Calculated properties

* (Na, Ta) co-substituted perovskite CaTiO3 (1 Na on Ca sites and 1 Ta on Ti sites per 8 formula units), SG P1, 1 SQS cell, unstressed, pc axes a ≤ b ≤ c: DFT (LDA) (remark: the same calculation in PBEsol on the r2SCAN+rVV10 structure missed its lab check) ε∞,aa 6.12, high-frequency dielectric constant along b 6.07, optical permittivity ε∞ along c 6.08
* HfZrO4 in Pc, N on O's site next to Sr on Hf's site, polar orthorhombic phase, Hf and Zr in alternate (001) planes, charge +2, spin 1/2, on the O site with 2 Hf and 1 Zr at a mean 2.11 Å, about C1 symmetry, nucleus: O with 1 N at 1.35 Å, 2 Hf at 2.35 Å and 2 Zr at 2.48 to 2.51 Å, 1.35 Å from the atom with the most spin: r²SCAN on HSE06 geometries (remark: in a test radical the isotropic part was over 25% off the all-electron value) a_iso(¹⁷O) -27.1 MHz, ¹⁷O anisotropic hfi parameter (A∥ − a)/2 -30.8 MHz
* hydroxylated α-Al2O3(0001), with 15.3 bridging OH per nm², band of the Al-O stretch of OH bonded to two Al and Ru (one mode per cell) at the reacting site after the step Ru(chd)(CO)3 → Ru(chd)(CO)2* + CO (chd = 1,3-cyclohexadiene), 1.4 nm² cell: r²SCAN+rVV10 (remark: the product may have lower forms) mean length of the bonds involved in the stretch 1.865 Å, Cartesian force constant of the bonded pair projected onto the bond axis 7.3 eV/Å²
* one Cl atom replacing one O atom in amorphous In-Ga-Zn oxide (In:Ga:Zn atomic ratio 1:1:4), for EF at the conduction band minimum and ½Cl2 and ½O2 reservoirs, at the oxygen site formerly bound to zinc at 1.91 and 1.92 Å and indium at 2.08 Å: DD-PBE0 (remark: a learned potential made the glass; not checked against measurements; one site in one model; includes a lasting rearrangement of the glass) E_f (q = +1) 0.86 eV
* amorphous-phase HfOF2, reaction Hf* + PMe3(g) → Hf(PMe3)* at a top Hf atom (originally bonded to 6 F), cell area 1.39 nm²: rev-vdW-DF2//r²SCAN+rVV10 (remark: not checked against measurements; one site of one small amorphous model) reaction energy of ligand uptake -1.12 eV
* aqueous conversion of [Zr(C2H3O2)2(H2O)4]²⁺ (dodecahedral, singlet, ligand bound by 4 carboxyl O) to [Zr(C2H3O2)2(H2O)5]²⁺ (tricapped trigonal prismatic, singlet, ligand bound by 4 carboxyl O), balanced by liquid water; ligand, in any protonation state: acetate: r²SCAN-D4/SMD//B3LYP-D4 with no outer waters (remark: not checked against measurements) standard Gibbs energy difference (products − reactants) at 25 °C 12.7 kJ/mol
* uncovered Pd(111) surface, reaction TiCl4 → TiCl3* + Cl* (dissociative adsorption), surface supercell of 1.05 nm²: RPBE//r²SCAN+rVV10 (remark: not checked against measurements; its electronic state is in doubt) reactant adsorption energy (negative if bound) 0.32 eV, reaction energy ΔE, separated reactants → product 0.09 eV, reaction energy at the most stable site found, from separated reactants to product 0.08 eV
* hydroxylated monoclinic HfO2(-111), with 2.3 terminal OH, 2.3 bridging OH and 2.3 H2O per nm², O atom (bonded to H and C; donating an H bond to O) of intact adsorbed HCOOH, coverage 0.76 per nm²: r²SCAN ΔSCF on r²SCAN+rVV10 geometries (remark: not checked against measurements; at best metastable, as a reacted form is lower) O 1s core-level shift with respect to the O atom bound to H and C in gaseous HCOOH -2.55 eV, ΔEIS(O 1s) relative to O bonded to H and C in gaseous HCOOH -0.56 eV, ΔE_final O 1s vs. O bonded to H and C in HCOOH vapour -1.99 eV